Simulation summary

With r2SCAN, we obtain for a Si dangling bond (backed by three N) with As in place of the Si near the interface of Si3N4 on the polar faces of Al0.25Ga0.75N (5.1 Å into the amorphous Si3N4 from interface 2, the N face, (000-1), of Al0.25Ga0.75N against Si3N4) (remark: one site in one model; not checked against measurements) a passivation reaction energy (negative if exothermic) exchanging atoms with grey As and Si (Fermi level at mid-gap of Al0.25Ga0.75N) of 1.01 eV.